Simulation summary

[PBEsol0] ordered Zn0.5Cd0.5GeN2 (#7) (remark: doubtful: it includes the strain energy of another functional's geometry): energy of mixing from ZnGeN2 and CdGeN2 in the Pna21 structure = 15.84 meV/atom
[PET-OMat-S (machine-learned potential)] VMgO3 (#63): bulk modulus = 108 GPa
[GGA-PBEsol] Pb2SSe (P4mm), N substituting for S, 1 in 8 (remark: doubtful): substitution energy = 3.3 eV
[BEEF-vdW] ScNb2Al (P4/mmm), Mg substituting for Sc, 1 in 8 (remark: doubtful: it includes the strain energy of another functional's geometry): substitution energy = 0.7 eV
[r²SCAN] In2Ga4AlSb7 (Imm2), Se substituting for Sb (next to 1 Ga and 3 In), 1 in 14 (remark: doubtful): substitution energy = -0.2 eV
[r²SCAN] YBiO4 (P2/c): lattice constant a = 5.253 Å, lattice constant b = 5.510 Å, lattice constant c = 5.468 Å
[PET-OMat-S (machine-learned potential)] (110) CuNi3Fe2 surface (#123), 7.0 Å film: surface energy = 2.3 J/m2
[HSE] (010) ordered Hg0.25Zn0.75S0.25Te0.75 surface (#38), 21.2 Å film: electron affinity = 4.7 eV
[GGA-PBEsol] Zr5Ge3 (#193), Sb_Ge, 1 in 12: density of states within about 0.4 eV of the Fermi level = 0.565 states/eV per atom
[r2SCAN+rVV10] yttrium(III) bromide, neutral Va_Br in a sheet, 32-atom cell (remark: doubtful: the cell's symmetry or starting geometry may have kept it from a lower structure): largest spin moment on one atom = 0.138 μB
[PET-OMat-S (machine-learned potential)] Mo4W4Ta (#139): formation energy = -0.1 eV/atom
[GAM] ordered ScIn2Te0.5S3.5 (#6): density of states within about 0.4 eV of the Fermi level = 0.456 states/eV per atom
[SevenNet-0 (machine-learned potential)] NiBaGe (#62), Si_Ge, 1 in 8: substitution energy = 0.2 eV
[mBEEF] (100) SnHgTl2Te4 surface (#121), 16.8 Å film: theoretical band gap = 0.9 eV
[r²SCAN] (100) NbYSi surface (#139), 5.9 Å film: surface energy = 1.9 J/m2
[LDA (VWN)] Al2Co3W (#123): density of states within about 0.2 eV of the Fermi level = 0.465 states/eV per atom
[SevenNet-l3i5+D3(BJ) (machine-learned potential)] ordered Zn0.5Cd0.5GeO3 (#146): volume = 10 Å³/atom
[DFT-LDA] Sr2MnS2F2 (P-4m2): largest spin moment on one atom = 3.848 μB
[MACE-MPA-0+D3(BJ) (machine-learned potential)] OsSr2O6 (#147), Y_Sr, 1 in 6: substitution energy = -1.7 eV
[PET-OMAD-S (machine-learned potential)] TiAgScSe4 (#74): formation energy = -1.1 eV/atom
[r2SCAN+D3(BJ)] ordered Hg0.5Zn0.5Se (#122), In_Zn, 1 in 8: substitution energy = 0.9 eV
[PET-OMAD-S (machine-learned potential)] Ba2PtAuAl4 (Amm2), (010) surface, 8.5 Å film: surface energy = 1.0 J/m2
[DFT-LDA] SnSSe (P2/m), sheet, 2 layers: ionization energy = 6.2 eV
[GGA-PBEsol] K2Mg2Si2O7 (P-31m), (10-10) surface, 13.2 Å film: surface energy = 0.8 J/m2
[DFT-LDA] fluorite-type Sn2Pt, Ni_Pt, 1 in 8: density of states within about 0.4 eV of the Fermi level = 0.363 states/eV per atom
[DFT-LDA] B8 aluminum arsenide, Co_Al, 1 in 18 (remark: doubtful: it includes the strain energy of another functional's geometry): substitution energy = 0.9 eV
[r²SCAN] Ni2AgCuIn8 (P422), (110) surface, 4.6 Å film: mean distance to the nearest neighbour = 2.703 Å, distance between the film's outermost nuclei = 4.557 Å, shortest distance between two atoms = 2.668 Å
[HSE] (101) CuFe2Zr3 surface (#123), 8.9 Å film: theoretical band gap = 0.0 eV
[SevenNet-l3i5 (machine-learned potential)] CuRuNb (#107): formation energy = -0.2 eV/atom
[GGA-PBEsol] (11-20) Al4CuNi2 surface (#160), 5.5 Å film: surface energy = 1.5 J/m2
[r²SCAN] Cr2MnTeO8 (#65), neutral Va_O (next to 2 Cr and 1 Te), 24-atom cell, from the pure elements (remark: not the ground state): formation energy = 3.2 eV
[PET-OMat-S (machine-learned potential)] Zn5Cd2S5Se2 (#160): elastic constant C44 = 22.29 GPa, Poisson's ratio (Hill average) = 0.308